DFT results

| Formula | System | Theory | Remark | Maximum Gibbs energy rise from the reactants or any minimum to a later transition state at 80 °C [kJ/mol] | log10 of the Eyring rate constant per bond (s⁻¹) at 80 °C and 1 M etchant |
|---|---|---|---|---|---|
| reaction of the OH⁻ anion with Si(GeH3)(OH)2–GeH3 (model compound for SiGe) that cleaves the Si–Ge linkage in water | associative path, 1 extra explicit water, 1 M etchant | ωB97M-V/SMD//B3LYP-D4 | this method missed its lab check; the change with temperature is unreliable; with so few waters the barrier may be far off; ωB97M-V's barriers for Ge and SiGe are far above those from measured etch rates | 52.6 | 5.1 |